amorphous SiCN:H dielectric whose H atomic fraction is 39% (represented by Si₃₆N₂₂C₂₈H₅₄), reaction Si-CH3 + NH3 → Si-NH2 + CH4 of one molecule with one Si-CH3 bond, at one 1.87 Å bond picked as typical, with the attacked Si bonded to 2 N and 2 C, and the leaving C to 3 H and 1 Si at angles of 107°, 111° and 115° to the bond by PBE0-D3(BJ) on r2SCAN+rVV10 geometries (remark: not checked against measurements; the glass is a bond-switching model; other bonds change too) -> energy of the molecular precursor state relative to the gas-phase molecule plus the empty glass 0.75 eV
amorphous organosilicate dielectric (SiCOH) averaging 0.67 methyl groups per silicon atom (simulated as Si₂₇C₁₈O₄₅H₅₄), reaction Si-CH3 + HF → Si-F + CH4 of one molecule with one Si-CH3 bond, at one 1.83 Å bond picked as typical, with the attacked Si bonded to 3 O and 1 C, and the leaving C to 3 H and 1 Si at angles of 110°, 110° and 113° to the bond by PBE0-D3(BJ) on r2SCAN+rVV10 geometries (remark: not checked against measurements; the glass is a bond-switching model) -> energy of the molecular precursor state relative to the gas-phase molecule plus the empty glass -0.43 eV